DFT results

Formula  System  Functional  Remark  Isotropic hyperfine constant A_iso of ¹H [MHz]  ¹H A-tensor principal value (smallest by absolute value) [MHz]  ¹H HFCC (intermediate-magnitude principal component) [MHz]  Principal value of A(¹H) with the largest magnitude [MHz]
amorphous InGaZnO₄ with a low mass density of 4.75 g cm⁻³  H atom (neighbours Ga at 1.59 Å (which has 3 O), Zn at 2.02 Å (4 O); nearest O at 2.46 and 2.69 Å) at an O vacancy holding one H (charge 0; as H on metal; the missing O was bonded to 2 In, 1 Ga and 1 Zn; nearest metals Zn at 2.0 Å, Ga at 2.2 Å, In at 2.6 Å, In at 2.9 Å and Ga at 3.2 Å)  LAK on r2SCAN geometries  not checked against measurements; a learned potential made the glass; this form is never the stable one in HSE06  9.3  8.3  8.6  10.9